## gas-phase conversion of WO2Cl2 to WO2(SiCl3)Cl via silylation by Si2Cl6 with release of SiCl4
PW6B95-D3(BJ)//ωB97X-D3(BJ) results
remark: not checked against measurements
H(TS) − H(separated reactants) at 298 K on the singlet (S = 0) surface: 205.9 kJ mol⁻¹

## the gas-phase protolysis SiF4 + (CH3)3CNH2 → SiF3NHC(CH3)3 + HF
PBE0-D3(BJ)//ωB97X-D3(BJ) results
remark: the same calculation in ωB97M-V missed its lab check on activation energies
H(TS) − H(separated reactants) at 298 K on the singlet (S = 0) surface: 79.5 kJ mol⁻¹

## gas-phase protolysis TaH3Cp2 + HCl → TaH3CpCl + CpH
PW6B95-D3(BJ)//ωB97X-D3(BJ) results
remark: the same calculation in ωB97M-V missed its lab check on activation energies
H(TS) − H(separated reactants) at 298 K on the singlet (S = 0) surface: 153.9 kJ mol⁻¹

## gas-phase oxygen transfer Ir(EtCp)(CO) + N2O → IrO(EtCp)(CO) + N2
r2SCAN-D4//ωB97X-D3(BJ) results
remark: the same calculation in ωB97M-V missed its lab check on activation energies; strong spin-orbit coupling is left out; a far lower saddle may exist
activation enthalpy at 298 K relative to the separated reactants on the triplet surface: 41.1 kJ mol⁻¹

## gas-phase proton-transfer reaction SiHClI2 + HI → SiHI3 + HCl
CCSD(T)//ωB97X-D3(BJ) results
remark: the same calculation in ωB97M-V missed its lab check on activation energies; its basis overbinds saddles with such heavy atoms, so the barrier is probably too low
H(TS) − H(separated reactants) at 298 K on the singlet (S = 0) surface: 168.0 kJ mol⁻¹

## gas-phase proton-transfer reaction Sn(CH3)(NH2)3 + NH3 → Sn(NH2)4 + CH4
ωB97M-V//ωB97X-D3(BJ) results
remark: this method missed its lab check on activation energies
H(TS) − H(separated reactants) at 298 K on the singlet (S = 0) surface: 150.3 kJ mol⁻¹

## vapor-phase ligand metathesis of RuCl4 with Si2H6 giving RuHCl3 and SiH3SiH2Cl
ωB97M-V//ωB97X-D3(BJ) (ωB97X-V for some structures) results
remark: not checked against measurements; a ground state's spin is unsure; a lower saddle may exist
H(TS) − H(separated reactants) at 298 K on the singlet (S = 0) surface: 54.1 kJ mol⁻¹

## the gas-phase protolysis Al(C2H5)3 + CH3SH → Al(C2H5)2(CH3S) + C2H6
ωB97M-V//ωB97X-D3(BJ) results
remark: this method missed its lab check on activation energies
H(TS) − H(separated reactants) at 298 K on the singlet (S = 0) surface: 9.2 kJ mol⁻¹

## the gas-phase protolysis RuF5 + (CH3)3CNH2 → Ru((CH3)3CNH)F4 + HF
ωB97M-V//ωB97X-D3(BJ) results
remark: this method missed its lab check on activation energies
transition-state enthalpy relative to the free reactants at 298 K for the quartet pathway: -98.8 kJ mol⁻¹

## gas-phase abstraction Co(Me-amd)2 + CH3 → Co(CH3NC(CH3)NCH2)(Me-amd) + CH4, Me-amd: N,N'-dimethylacetamidinate
r2SCAN-D4//ωB97X-D3(BJ) results
remark: the same calculation in ωB97M-V missed its lab check on activation energies
activation enthalpy at 298 K relative to the separated reactants on the triplet surface: 13.8 kJ mol⁻¹

## gas-phase proton-transfer reaction Ga(CH3O)(CH3)2 + CH3OH → Ga(CH3O)2(CH3) + CH4
r2SCAN-D4//ωB97X-D3(BJ) results
remark: the same calculation in ωB97M-V missed its lab check on activation energies
H(TS) − H(separated reactants) at 298 K on the singlet (S = 0) surface: 30.5 kJ mol⁻¹

## vapor-phase ligand metathesis of Si(CH3)4 with GeH4 giving SiH(CH3)3 and GeH3CH3
PW6B95-D3(BJ)//ωB97X-D3(BJ) results
remark: not checked against measurements
H(TS) − H(separated reactants) at 298 K on the singlet (S = 0) surface: 327.7 kJ mol⁻¹

## gas-phase silylation Co(EtCp)2 + SiH4 → Co(EtCp)(SiH3) + EtCpH, EtCpH: 1-ethylcyclopentadiene
PW6B95-D3(BJ)//ωB97X-D3(BJ) results
remark: not checked against measurements
transition-state enthalpy relative to the free reactants at 298 K for the quartet pathway: 168.3 kJ mol⁻¹

## the gas-phase protolysis Sn(OH)Cl3 + H2O → Sn(OH)2Cl2 + HCl
PW6B95-D3(BJ)//ωB97X-D3(BJ) results
remark: the same calculation in ωB97M-V missed its lab check on activation energies; the saddle lies below the separated products
H(TS) − H(separated reactants) at 298 K on the singlet (S = 0) surface: 50.3 kJ mol⁻¹

## gas-phase proton-transfer reaction Ti(CH3)Cl3 + N2H4 → Ti(NH2NH)Cl3 + CH4
PBE0-D3(BJ)//ωB97X-D3(BJ) results
remark: the same calculation in ωB97M-V missed its lab check on activation energies
H(TS) − H(separated reactants) at 298 K on the singlet (S = 0) surface: 11.3 kJ mol⁻¹

## gas-phase proton-transfer reaction HfF4 + HBr → HfBrF3 + HF
ωB97M-V//ωB97X-D3(BJ) results
remark: this method missed its lab check on activation energies; the saddle lies below the separated products
H(TS) − H(separated reactants) at 298 K on the singlet (S = 0) surface: 13.0 kJ mol⁻¹